DFT-HSE06 run on α-aluminum oxide, Cuᵢ, charge +3, spin 1, about S6 symmetry, nucleus: Al with 6 O at 1.80 to 2.11 Å, 2.85 Å from the atom with the most spin, mean of 6 alike finished: ²⁷Al CQ = -3.02 MHz, asymmetry of the EFG tensor = 0.65, Voronoi spin population of the atom = -0.002 electrons, atomic p spin population ρp (PAW sphere) = -0.001 electrons
r²SCAN+rVV10 run on K adatom on freestanding monolayer 1T-SnS₂ (remark: a shallow level, mostly set by the cell's size; depends on the cell's size; such values missed their lab check) finished: ε(+/0) − Ev = 1.60 eV, Ec − ε(+/0) = 0.35 eV, absolute (+1/0) transition level (vacuum level = 0) = -5.51 eV
DFT-r2SCAN run on amorphous InGaZnO4 (cooled at 3 K/ps), O atom (neighbours Ga at 1.80 Å (which has 4 O), Zn at 1.91 Å (4 O), In at 2.21 Å (5 O); 3.5 Å from the defect) at an O vacancy holding one H (charge -1; as H on metal; the missing O was bonded to 2 In and 1 Ga; nearest metals Ga at 1.5 Å, In at 1.8 Å, In at 2.3 Å, Zn at 3.1 Å and Zn at 3.2 Å) (remark: not checked against measurements; a learned potential made the glass; it may ionize in a larger cell; metals trap two of the electrons, and in HSE06 such forms are almost never as stable as charge +1; without the cell's charged background, about 0.2 eV higher per unit of positive charge; with the core hole its sign may differ) finished: O 1s binding energy shift in the initial-state approximation, relative to the O mean in the pristine film = -0.19 eV, defect-induced initial-state shift in the O 1s binding energy of the same atom = -0.56 eV
DFT-PBEsol run on layered hexagonal (held flat) ZnO with Mg on 25% of the cation sites, with the dopants filling whole columns along c, stress-free, Zn36Mg12O48 cell (remark: not checked against measurements) finished: energy relative to the wurtzite-type (B4) structure = 74.5 meV per formula unit
scalar-relativistic CCSD(T) run on single gas-phase pair of neutral Ne and Tl atoms, lowest state found, referenced to the free atoms (remark: not checked against measurements) finished: pair potential V(r) at r = 0.6 Å = 701.1 eV, pair potential V(r) at r = 0.7 Å = 413.9 eV, pair potential V(r) at r = 0.8 Å = 255.6 eV
LC-ωPBE run on As dangling bond (backed by two Ga and one As) near the interface of Al2O3 on As-terminated GaAs(001), 1.2 Å into the GaAs from interface 1, the upper As-terminated (001) face of GaAs against Al2O3, total charge 0, reaction: As• + H2 → As-H + H (remark: one path at one site in one model; the dangling bond's spin starts on another atom; the released atom ends up bonded, not free; not checked against measurements) finished: reaction energy = -0.15 eV
PBE0-D3(BJ) run on gas-phase reaction NbCl4I → NbCl4 + I finished: reactant Nb-I distance to the leaving group = 2.635 angstrom, summed Wiberg-Mayer bond order to the departing ligand = 1.15, inverse compliance constant of the breaking bond = 137 N/m, QTAIM charge of the leaving ligand in the reactant = -0.31 e, non-ZPE-corrected dissociation energy to fragments in their unrelaxed geometries = 281 kJ/mol
r²SCAN-D4//ωB97X-D3(BJ) run on the gas-phase dissociative electron attachment e⁻ + HfH(vinyl)3 → Hf(vinyl)3⁻ + H (remark: not checked against measurements) finished: thermochemical threshold Eth(0 K) = 2.85 eV
DFT-r2SCAN run on an O vacancy near the interface of amorphous SiO2 on amorphous InGaZnO4, 1.2 Å into the amorphous InGaZnO4 from interface 2, at a site bonded to 3 In (remark: one site in one model; a metastable level in HSE06; the glass itself may hold the carrier; the same calculation in HSE06 missed its lab check) finished: +1/0 trap level above the valence band edge of amorphous InGaZnO₄ = 0.96 eV
transition-state theory on r²SCAN-D4//PBE0-D3(BJ) with Lindemann falloff run on gas-phase reaction vtms → SiH(CH3)3 + C2H2, vtms: vinyltrimethylsilane, SiC5H12 (remark: the same calculation in ωB97M-V missed its lab check on main-group rates) finished: log10 k(T, p) in s⁻¹ for T = 300 °C, p = 100 Pa, bath gas N₂ = -19.1
rev-vdW-DF2//r²SCAN+rVV10 run on α-quartz SiO₂(0001) with a silanol number of 9.7 OH/nm² (all geminal), etch step (*O)Si(OH)3 + H2O(g) → *OH + Si(OH)4(g) (H2O breaking the last Si-O back bond; once the site has reacted with 1 H2O), computational cell spanning 1.44 nm² in the surface plane (remark: not checked against measurements) finished: initial-state adsorption energy Ead (negative for binding) = -0.65 eV, relative energy of the separated products (separated reactants = 0) = 1.03 eV, energy of the separated products relative to the separated reactants for the best site found = 0.77 eV, energy of the adsorbed products relative to the separated reactants = -0.35 eV
ωB97M-V without VV10//ωB97X-D3(BJ) run on gaseous Al(OH)3, name: trihydroxoaluminium finished: dipole moment = 0.03 D
rev-vdW-DF2 run on H loss from cyclo[C(CH₂CH₃)CH₂CH₂CH₂CH₂CH₂]* to the surface, giving cyclo[C(CH₂CH₃)CH₂CH₂CH₂CH₂CH]* + H*, on Ru(0001) finished: r(C···H) of the scissile bond in the transition structure = 1.18 angstrom, magnitude of the imaginary frequency at the transition state in the rigid-slab approximation = 221 cm-1, net atomic Bader charges summed over the adsorbate in the transition state = -0.10 e, E_ZPE(TS) − E_ZPE(IS) = -0.03 eV
DFT-r2SCAN run on interstitial N₂ molecule in amorphous In-Ga-Zn oxide (In:Ga:Zn = 4:1:1), total charge 0, nitrogen present as molecular N₂, not bound to any metal atom (remark: a learned potential made the glass) finished: r(N–N) = 1.097 angstrom, highest local vibrational mode frequency of the defect (harmonic, frozen host) = 2360 cm-1, average net Bader charge on that N = -0.05 e
CCSD(T)//ωB97X-D3(BJ) run on the gas-phase ion-pair formation e⁻ + CH2FCH=CH2 → CHFCHCH2⁺ + H⁻ + e⁻, parent molecule: 3-fluoropropene (remark: not checked against measurements) finished: thermochemical threshold Eth(0 K) = 10.75 eV
RPBE ΔSCF on r²SCAN+rVV10 geometries run on Si-terminated bare CoSi₂(111) surface (outermost trilayer Si-Co-Si), surface Si atom (bonded to 2 Co, and to N of the adsorbate; 0.1 Å above the adsorbate-free surface's top heavy atom; one of 2 alike) beside adsorbed atomic N, adsorbed at an areal density of 0.91/nm² (remark: its lab check passed, but had no case like this; a bond of the surface opens) finished: Fermi-referenced Si 2p3/2 XPS binding energy calibrated to a single measured peak = 99.43 eV, ΔEB(Si 2p3/2) relative to the substrate line = -0.07 eV
PW6B95-D3(BJ)//ωB97X-D3(BJ) run on intermediate of the gas-phase ligand exchange Cu(P(CH3)3)(acac) + AlH3 → CuH(P(CH3)3) + AlH2(acac), singlet, with both the old and the new bonds; acac: acetylacetonate (remark: not checked against measurements) finished: enthalpy at 298 K with respect to the infinitely separated reactants = -167.2 kJ/mol
DFT-PBEsol run on HfO₂:Ta,N (Pbcn, Ta cation fraction 3.12%, N anion fraction 1.56%), zero external stress, random alloy modelled by one Hf₃₁TaO₆₃N SQS (remark: not checked against measurements) finished: shortest lattice parameter of the pseudocubic cell = 4.901 angstrom, bpc (apc ≤ bpc ≤ cpc) = 5.195 angstrom, long-axis lattice parameter of the pseudocubic cell = 5.715 angstrom
optB88-vdW//rev-vdW-DF2 run on the reaction SiH3CH3* → CH3* + SiH3* on Si-terminated IrSi(011) (axes b < a < c) (remark: not checked against measurements) finished: reaction energy E_rxn, non-interacting separate adsorbates = -1.36 eV
PBEsol ΔSCF on r²SCAN+rVV10 geometries run on bare Si(100), with buckled dimers (p(2×2)), Cl atom (bonded to Hf; one of 2 alike) of intact adsorbed HfCl4, coverage 0.85 per nm² (remark: not checked against measurements; at best metastable, as a reacted form is lower; less sure, as electrons probably drifted into a level that the hole pulls down) finished: ΔEB(Cl 2p3/2) relative to Hf-bonded Cl in HfCl₄ gas = -2.35 eV
LAK ΔSCF on r²SCAN geometries run on amorphous indium gallium zinc oxide with an atomic ratio of In:Ga:Zn = 1:3:2, Ga atom (neighbours O at 1.88, 1.89 and 1.90 Å; H at 1.54 Å; nearest metal Ga at 3.01 Å; 1.54 Å from the defect) at an O vacancy holding two H (charge 0; as two H on metals; the missing O was bonded to 1 In, 1 Ga and 2 Zn; nearest metals Zn at 1.7 Å, Ga at 1.9 Å, Zn at 2.3 Å, In at 2.4 Å and Zn at 3.5 Å) (remark: not checked against measurements; a learned potential made the glass) finished: Ga 2p chemical shift in binding energy, referenced to the average of all Ga sites in the defect-free film = 0.57 eV
optB88-vdW//rev-vdW-DF2 run on CHC-covered Si-terminated MnP-type RhSi(011) (cell setting b < a < c), 1.58 nm² of surface per periodic cell (remark: not checked against measurements) finished: average formation energy per adsorbate at a coverage of 0.6 nm⁻², relative to gas-phase CH₄ and H₂ = 3.35 eV, average formation energy per adsorbate at a coverage of 2.5 nm⁻², relative to gas-phase CH₄ and H₂ = 3.32 eV, average formation energy per adsorbate at a coverage of 3.2 nm⁻², relative to gas-phase CH₄ and H₂ = 3.47 eV, average formation energy per adsorbate at a coverage of 8.8 nm⁻², relative to gas-phase CH₄ and H₂ = 3.81 eV, average formation energy per adsorbate at a coverage of 10.1 nm⁻², relative to gas-phase CH₄ and H₂ = 3.86 eV
RPBE//rev-vdW-DF2 run on CN-covered Al-terminated Al₃Ti(110), 1.4 nm² of surface per periodic cell (remark: not checked against measurements) finished: ΔEf per adsorbate at θ = 0.7 nm⁻² (ref. CH₄(g), NH₃(g), H₂(g)) = 2.72 eV
r²SCAN+rVV10 run on bare TiN(100) surface, reaction [C2H5O]* + Ru(PhEt)(Et-chd) → [C2H5O]Ru(PhEt)* + Et-chd (Ru(PhEt)(Et-chd) = (1-ethyl-1,4-cyclohexadiene)(ethylbenzene)ruthenium) at a full inhibitor layer of ethanol (bound by EtOH → C2H5O* + ½ H2; 6.7 per nm²), less one molecule per cell,, cell footprint 1.78 nm² (remark: not checked against measurements; from a constrained structure, not a true saddle; its electronic state is in doubt) finished: transition-state energy relative to the adsorbed state = 4.13 eV
LAK on r²SCAN geometries run on amorphous oxide of Ga and Zn in the atomic ratio 5:1, O atom (neighbours Ga at 1.86 Å (which has 4 O), Ga at 1.90 Å (5 O), Ga at 1.90 Å (5 O); 2.41 Å from the defect) at interstitial H (charge -1; as H on metal; nearest metals Ga at 1.5 Å, Ga at 1.8 Å, Ga at 3.0 Å, Ga at 3.1 Å and Ga at 3.2 Å) (remark: such values missed their lab check; a learned potential made the glass; usually not the lowest form at this charge) finished: oxygen-17 quadrupolar coupling C_Q = 4.46 MHz, asymmetry ηQ of the quadrupole coupling tensor = 0.16
RPBE run on zirconium disilicide in Cmcm, Siᵢ (remark: not checked against measurements) finished: effective formation energy at 300 °C and exact stoichiometry = 2.82 eV
HSE06 ΔSCF on r²SCAN+rVV10 geometries run on zinc-blende ZnS(110), with one H2S for each top Zn, a third of them split into SH and H, C atom (in C6H18HfN3; bonded to 3 H and N; one of 6 alike) of the adsorbed product of the step S-H* + Hf(NMe2)4 → S-Hf(NMe2)3* + HNMe2, adsorbed at an areal density of 0.82/nm² (remark: its lab check passed, but had no case like this; the surface is metastable, as it has a lower form; the product may have lower forms) finished: C 1s binding energy (referenced to the vacuum level of the adsorbate-free surface, calibrated to one measured line) = 290.23 eV
r²SCAN + harmonic transition-state theory run on tungsten in Im3̄m, S interstitial migration, P_H₂S = P_H₂ = 1 bar, hypothetical dilute solution with compound formation suppressed (remark: not checked against measurements; the barrier differs much at the rougher settings that chose the path) finished: log₁₀ of the permeability Φ (atoms m⁻¹ s⁻¹) at 100 °C = -68.6, log₁₀ of the permeability Φ (atoms m⁻¹ s⁻¹) at 400 °C = -29.5, log₁₀ of the permeability Φ (atoms m⁻¹ s⁻¹) at 800 °C = -11.2
RPBE run on single Mo adatom on the Co(0001) surface alloy with 25 at.% W in the outermost layer (remark: the same calculation in r2SCAN+rVV10 missed its lab check on metal adatoms; the added element's arrangement is assumed) finished: adatom adsorption energy, E_ads = E(slab+atom) − E(slab) − E(atom) = -4.258 eV
B2GP-PLYP-D3(BJ)//ωB97X-D3(BJ) run on dissociative electron attachment to gas-phase IrS₂ yielding S⁻ and IrS (remark: not checked against measurements) finished: thermochemical threshold Eth(0 K) = 2.15 eV
HSE06//r²SCAN+rVV10 run on Si0.5Ge0.5(100)-(2×1), with one H on each dimer atom, after replacing 4.9 H per nm² by Cl, 1.23 nm² cell (remark: one random arrangement of the alloy; r2SCAN+rVV10 missed its lab check on level shifts) finished: highest occupied energy level of the slab with respect to vacuum = -6.28 eV, lowest empty electronic level of the slab, measured from vacuum = -4.57 eV
r²SCAN+rVV10 run on H-precovered Si(001)-(2×1), reaction site excepted, with one Ga atom as the nearest non-bonded top-layer neighbour of like type, reaction SiHCl3(g) → SiHCl2* + Cl* (dissociative adsorption) at the two atoms of one dimer (bare Si and bare Si), Ga site unoccupied by H, 2.36 nm² periodic cell finished: TS distance between the two Si atoms that become bonded = 3.11 angstrom, TS distance between the Cl and Si atoms that become bonded = 2.47 angstrom, transition-state interatomic distance of the Si–Cl bond broken in the reaction = 2.15 angstrom, lower bound on ν‡ (imaginary mode, absolute value) = 89 cm-1